Calculated properties

DFT (r2SCAN) predicts that WC-type MoN [P-6m2] has a Debye temperature from elastic constants of 682.7 K.

PBE+D3(BJ) gives ordered InSe₀.₂₅S₀.₇₅ [P1] (+1.5% biaxial strain in (001), no Poisson relaxation) an electron effective mass of 0.26 m_0.

DFT (LDA) predicts that MgZn [Pm-3m] has a V/N of 16.4 Å^3/atom.

DFT (PBE) predicts that TaGeC2 [P63mc] has a theoretical band gap of 0.00 eV.

DFT (PBEsol) gives Si₅C₃Ge₂ [R3m] (P = 2.5 GPa) (remark: doubtful: the k-mesh, or the interpolation on it, may be too coarse) a D(E) averaged from about 0.2 eV below to about 0.2 eV above EF of 0.205 states/eV per atom.

DFT (LDA) predicts that IrCoAl₂ [P4/mmm] (+2.4% strain applied along the [100] axis) has a total magnetic moment per atom of 0.00 Bohr magnetons per atom.

MACE-MPA-0 (machine-learned potential) gives Nb5Cu4Si4 [I4/m] (+0.5% biaxial strain in the (001) plane) an E(ε) − E(0) of 0.647 meV/atom and a mean in-plane normal stress in the tension-positive convention of 1.425 GPa.

GFN1-xTB (tight binding) gives Ti₈CN₃ [C222] a V/N of 12.4 Å^3/atom.